Calculated properties

An O atom (bonded to 3 Ga; 2.95 Å from the defect) at interstitial H (charge +1; as a hydroxyl; nearest metals Zn at 2.3 Å, Ga at 2.4 Å, Ga at 2.9 Å, Zn at 3.0 Å and Ga at 3.1 Å) in gallium zinc oxide (amorphous, 2 Ga per 1 Zn) was studied in LAK on r2SCAN geometries (remark: such values missed their lab check; a learned potential made the glass; includes a lasting rearrangement of the glass), where its quadrupole coupling C_Q of ¹⁷O equals 5.90 MHz.
Within ωB97M-V//r2SCAN+rVV10, the reaction Hf* + 4 F* + 3 SiH4(g) → Hf vacancy + HfH3F(g) + 3 SiH3F(g) at a top Hf atom (originally bonded to 6 F; already out on the surface, 6.3 Å from its lattice site) on fluorinated (-111) surface of monoclinic HfO₂ with 18.3 F atoms per nm² (after surface restructuring, in a cell of 1.31 nm²) (remark: r2SCAN+rVV10 missed its lab check on which materials etch; the surface has many rebuilt forms, and lower ones may exist; the surface is metastable, as it has a lower form) is found to have an overall reaction energy per atom removed of 5.82 eV.
F⁻ attack on a GeH₂(SiH₃)-OH cluster representing SiGe with Ge–O bond rupture in aqueous medium (extra explicit waters: 3, etchant: 1 M, mechanism: associative) was studied in DLPNO-CCSD(T)/CBS//B3LYP-D4 plus ωB97M-V/SMD solvation (remark: this method missed its lab check; no saddle was found, so a constrained structure stands in for it), where its Gibbs energy of the first transition state relative to the separated reactants (Ge-F forms, 25 °C) equals 71.4 kJ/mol and its Gibbs energy of the second transition state relative to the separated reactants (Ge-O breaks and H transfer, 25 °C) equals 92.8 kJ/mol.
Within RPBE//rev-vdW-DF2, CH₃CH₂I* → C₂H₅* + I* on EtCp-precovered Ir(111) (1.9 EtCp/nm²) (A = 1.61 nm²) (remark: the clean surface's cell may differ in width; further bonds break past the saddle) is found to have an energy of the transition state less that on the clean surface, both relative to the gas of 0.36 eV.
Within r2SCAN molecular dynamics, the recoil ejection of SiF from the surface of Si₀.₅Ge₀.₅(100)-(2×1) with one H on each dimer atom, then H replaced by F at 1.6 per nm² (Si at z_top − 1.55 Å (z_top = highest atom), SiF kicked as one unit along the outward normal, bonded to the surface via 1 Si-Si and 2 Si-Ge, A = 1.22 nm², T = 0 K, 7.872 eV recoil, single trajectory) is found to have a force pulling the SiF back (at 107.8 fs) of 0.63 eV/Å, a force pulling the SiF back (at 136.3 fs) of 0.48 eV/Å and a force pulling the SiF back (at 170.8 fs) of 0.34 eV/Å.
Within r2SCAN+rVV10//rev-vdW-DF2, dissociation of adsorbed CH₃CH(CH₂)NCHCHNCH(CH₃)CH₃ into CH₃CH(CH₃)NCHCHNC(CH₂)CH₃* and H* on Al-terminated NiAl(100) (remark: not checked against measurements) is found to have a reaction energy (each species adsorbed separately) of 0.08 eV.
An O atom (in HO2; bonded to H and O; donating an H bond to O) of reacted O2 (turned into HO2 (with H from the slab, on C)) on OCH₃-terminated α-cristobalite SiO₂(101) (4.9 OCH₃/nm²) (areal coverage of 0.61 per square nanometer) was studied in r2SCAN ΔSCF on r2SCAN+rVV10 geometries (remark: not checked against measurements; other products may be lower; less sure, as electrons probably drifted into a level that the hole pulls down), where its core-level O 1s binding-energy shift (relative to O bonded to 2 H in gaseous H2O) equals -1.70 eV and its final-state (screening) part of the O 1s shift (relative to O bonded to 2 H in gaseous H2O) equals -2.55 eV.
A free-standing (110) slab, 2.92 nm thick, of platinum dialuminide in Fm-3m, #225 (14-layer slab at 300 K, current in the [001] direction) was studied in PBEsol on rescaled r2SCAN geometries (remark: not checked against measurements), where its ballistic conductance per width (Fermi level shifted by -0.2 eV) equals 27.8 G₀/nm, its ballistic conductance per width (Fermi level shifted by -0.1 eV) equals 28.0 G₀/nm, its ballistic conductance per width (Fermi level shifted by +0.1 eV) equals 25.4 G₀/nm and its ballistic conductance per width (Fermi level shifted by +0.2 eV) equals 27.3 G₀/nm.
A C atom (bonded to H and 2 C, and to 2 Ta of the surface) of intact adsorbed hexafluoroacetylacetone (enol) on bare Ta(110) surface (areal coverage of 0.81 per square nanometer) was studied in r2SCAN on r2SCAN+rVV10 geometries, where its Bader charge of C (ground state) equals -0.43 e, its Bader charge of C (with the core hole, counting its charge) equals -1.19 e and its adsorbate's gain of Bader electrons with the core hole (which overstates the charge transfer) equals 0.70.
a bilayer of boron phosphide on WSSe (S-W-Se from the bottom) in AbA Cb stacking (sites lettered from the bottom, anions in capitals, strained to a common lattice) was studied in r2SCAN+rVV10 (remark: not checked against measurements), where its valence band maximum relative to the vacuum above (at K) equals -5.058 eV, its share of the valence band maximum on layer 1 from the bottom equals 83 %, its share of the valence band maximum on layer 2 from the bottom equals 17 %, its conduction band minimum relative to the vacuum above (at K) equals -4.276 eV, its share of the conduction band minimum on layer 1 from the bottom equals 2 % and its share of the conduction band minimum on layer 2 from the bottom equals 98 %.
A Ga atom (with a share of the trapped electrons; neighbours O at 1.87, 1.92 and 1.96 Å; nearest metal In at 3.07 Å; 1.59 Å from the defect) at an O vacancy (charge 0; the missing O was bonded to 2 In and 2 Ga; nearest metals Ga at 1.6 Å, In at 2.0 Å, In at 2.2 Å, Ga at 2.2 Å and Zn at 3.5 Å) in In-Ga-Zn oxide (amorphous, 2:3:1 metal atomic ratio) was studied in LAK ΔSCF on r2SCAN geometries (remark: not checked against measurements; a learned potential made the glass), where its core-level Ga 2p binding-energy shift (relative to its element's mean in the defect-free film) equals 0.00 eV.
Within harmonic transition-state theory on RPBE//rev-vdW-DF2, the reaction Rh(acac)3* → Rh(CH3C(O)CC(CH3)O)(acac)2* + H* on Al/Rh-terminated RhAl(110) (acac: acetylacetonate) (remark: the barrier may be far too high, as the path may not begin at the reactant's lowest pose) is found to have a log10 of the reaction probability per collision from the gas (300 °C) of -36.2.
an extra Ag atom in organosilicate glass (SiCOH) with one methyl group to three Si (q = 0 e, averaged over the simulation cells) was studied in PBEsol on r2SCAN geometries (remark: not checked against measurements; the glass is a bond-switching model; a lower path may be missing), where its barrier to migrate 10 Å from its lowest site equals 0.33 eV.
interstitial H in amorphous In-Hf-Zn oxide (In:Hf:Zn = 3:1:2) (145-atom sample no. 3, Fermi level at the conduction band minimum, against ½H2) was studied in DD-PBE0 (remark: a learned potential made the glass; not checked against measurements), where its formation energy at the most stable site (charge +1) equals -0.62 eV and its formation energy at the most stable site (charge -1, counting only the hydride at -1) equals 0.09 eV.
Within r2SCAN+rVV10, a gain peak (mostly the symmetric C-H stretch of CH3 bonded to Ru) in the infrared difference spectrum (after less before, reacting groups only, field normal to the surface, 20 cm-1 line width) of the step InMe3 → InMe2* + Me* on p(2×2)-O on Ru(0001) at a quarter monolayer in hcp hollows (simulation cell of 1.0 nm²) (remark: not checked against measurements; the product may have lower forms) is found to have an infrared intensity gained (per cell, as that of one line of the same height) of 16 km/mol.
An O atom (neighbours Ga at 1.75 Å (which has 3 O), In at 2.15 Å (5 O), In at 2.26 Å (7 O); 2.79 Å from the defect) at an O vacancy (charge +2; the missing O was bonded to 2 Ga; nearest metals Ga at 2.2 Å, Ga at 2.7 Å, Ga at 2.9 Å, In at 3.4 Å and In at 3.5 Å) in indium gallium oxide (amorphous, 1 In per 2 Ga) was studied in DFT (r2SCAN) (remark: such values missed their lab check; a learned potential made the glass), where its quadrupole coupling C_Q of ¹⁷O equals 6.84 MHz and its field-gradient asymmetry η equals 0.56.